DFT results

Task: estimate the r²SCAN+rVV10 result for a (311)-oriented cubic potassium hexachlorotellurate surface in Fm-3m, cubic (Cl (out of KCl3) termination above KCl2 (out of KCl3) and Te, from the bulk band edges).
Answer: ionization potential 6.6 eV

Q: What does HSE give for a (101)-oriented MgHfN2 surface in I4_1/amd, tetragonal (MgN termination above HfN, from the bulk band edges)?
A: The ionization potential is 4.6 eV.

Task: estimate the r²SCAN result for a (110)-oriented MgSi16O32 surface in P2/m, monoclinic (Si (out of Si2O3) termination above SiO3 (out of Si2O3) and O).
Answer: E_surf 1.4 J/m^2

Q: What does HSE give for a F_O center in CaAl2SiO6 in Cc, monoclinic (site 4a at 0.37 0.22 0.08)?
A: The charge-state transition level (+1/-1) referenced to the VBM is 5.50 eV and the charge-state transition level (+1/-1) under the CBM is 1.14 eV.

Task: estimate the r²SCAN+rVV10 with HSE06 band edges result for a V_Al center in AuAlSe2 in Ibam, orthorhombic (in the growth that favours it most).
Answer: defect formation enthalpy with the Fermi energy at midgap 0.94 eV

Q: What does r²SCAN+rVV10 give for the (10-1) surface of BaIn2As2 in P2/m (ending in half a plane of Ba over Ba, from the bulk band edges)?
A: The ionization potential is 2.1 eV.

Task: estimate the r²SCAN result for a (10-10)-oriented BiHfSbO6 surface in P-31c, trigonal (half a plane of Bi2O4 termination above HfSb).
Answer: surface relaxation Δz of the outer Bi atoms (relative to the slab center, outward positive) -0.18 angstrom

Q: What does r²SCAN+rVV10 with HSE06 band edges give for a F_Se center in Mg2Cd2TeSe3 in C2, monoclinic (site 4c at 0.25 0.24 0.26)?
A: The photoluminescence linewidth at room temperature for recombination of a valence-band hole with the defect in charge state -1 is 0.39 eV.

Task: estimate the HSE result for Mg on Sc's site in Sc2Se3 in Fddd (site 16g at 0.12 0.12 0.38).
Answer: charge-state transition level (0/-1) referenced to the VBM 0.01 eV and charge-state transition level (0/-1) under the CBM 1.44 eV

Q: What does r²SCAN give for a (110)-oriented Ba2ZnF6 surface in Cmce, orthorhombic (F termination above Ba)?
A: The E_surf is 0.6 J/m^2.

Q: What does r²SCAN+rVV10 with HSE06 band edges give for a C_As center in In3AlAs4 in P-43m, cubic (in the growth that favours it most)?
A: The defect formation energy of the 0 charge state for E_F at the valence band edge is 2.65 eV and the defect formation energy of the -1 charge state for E_F at the valence band edge is 2.70 eV.

Task: estimate the r²SCAN with HSE06 band edges result for a Li_Sr center in Sr9Cu2Zn4O14 in C2/m, monoclinic (site 4i at 0.19 0 0.07) (remark: further charges may be stable).
Answer: full width at half maximum of the emission band at room temperature for electron capture at charge 0 0.55 eV

Q: What does r²SCAN give for a (10-1)-oriented Ca2LuRuO6 surface in P2_1/c, monoclinic (O termination above O, O and Ca, from the bulk band edges)?
A: The electron affinity is 4.2 eV.

Task: estimate the r²SCAN result for a neutral As vacancy in CaAs2O6 in P-31m (As-rich).
Answer: unrelaxed E_form 12.61 eV and change in total magnetic moment 1 Bohr magnetons

Q: What does r²SCAN give for the (10-11) surface of TaMn2 in P63/mmc (ending in 2 Mn over Mn and, on the other side, ending in Ta over TaMn)?
A: The average surface energy is 2.65 J/m^2 and the average tensile surface stress (τ_11 + τ_22)/2 is 0.8 N/m.

Q: What does r²SCAN give for a (001)-oriented SrAu3Al2 surface in Pnma, orthorhombic (Au termination above Au and 2 Al)?
A: The WF is 3.7 eV.

Task: estimate the DD-RSH-CAM result for S vacancy in MgZnSeS in R3m (remark: further charges may be stable).
Answer: charge-state transition level (+2/0) referenced to the VBM 1.90 eV, charge-state transition level (+2/0) under the CBM 1.96 eV, charge-state transition level (0/-1) referenced to the VBM 3.76 eV and charge-state transition level (0/-1) under the CBM 0.10 eV

Task: estimate the HSE result for C_O-P_Si in α-quartz silica in P3_221, trigonal.
Answer: binding energy of the complex (positive = bound) for E_F = E_v + E_g/2 1.27 eV and binding energy of the complex (positive = bound) for neutral pair from neutral constituents 3.77 eV

Task: estimate the r²SCAN result for a (100)-oriented sulvanite Cu3VS4 surface in P-43m, cubic (half a plane of Cu termination above 2 S).
Answer: energy separation of unfilled surface states below the conduction-band bottom 0.25 eV and isotropic surface stress f (tensile positive) 0.0 N/m

Task: estimate the r²SCAN result for the (011) face of BaSe2O5 (barium diselenite) in P2_1/c, monoclinic (half a plane of O termination above Se, O, O, Se, half a plane of O and O).
Answer: surface relaxation Δz of the outer O atoms (relative to the slab center, outward positive) -0.84 angstrom

Q: What does r²SCAN give for a single Bi ↔ Sn site swap in Bi12SnO20 in I23, cubic (charge: 0)?
A: The defect formation energy E_form of a closely spaced antisite pair is 1.09 eV.

Q: What does r²SCAN give for a (100)-oriented K2Na(NH2)3 surface in P4_2/m, tetragonal (half a plane of K termination above 2 H, from the bulk band edges)?
A: The ionization potential is 2.9 eV.

Task: estimate the r²SCAN+rVV10 result for a neutral Zn vacancy in Zn(N3)2 in P21/c (Zn-rich).
Answer: defect formation enthalpy ΔH_f -0.8 eV

Q: What does r²SCAN with HSE06 band edges give for a Mg_Al center in Ca2Al2O5 (dicalcium aluminate) in Fmmm, orthorhombic (site 8g at 0.32 0 0) (remark: further charges may be stable)?
A: The zero-phonon line for electron capture in charge state 0 is 4.36 eV, the lattice reorganization energy λ (e⁻ capture, initial q = 0) is 1.13 eV, the ⟨ħω⟩ (e⁻ capture, initial q = 0) is 64 meV, the lower-bound Huang-Rhys factor for capture of an electron by the defect with charge 0 is 17.5, the configuration-coordinate crossing-point barrier for electron capture by the 0 charge state is 2.31 eV and the peak emission energy E_em for electron capture at charge 0 (if radiative) is 3.23 eV.